Computed values

bare AlN(10-10), surface Al atom (bonded to 3 N, and to N of the adsorbate; level with the adsorbate-free surface's top heavy atom; one of 2 alike) beside intact adsorbed SiH(NMe2)3, coverage 1.08 per nm²
functional: r2SCAN+rVV10
remark: at best metastable, as a reacted form is lower
smallest bond length d(Al–N): 1.80 Å
longest Al–N bond length: 1.88 Å
substrate–adsorbate bond distance d(Al–N): 2.11 Å